Calculated properties

InAgAuY, (110)-oriented film, thickness ~10 Å, Cd replacing the outermost Ag atoms by TASK -> work function 3.59 eV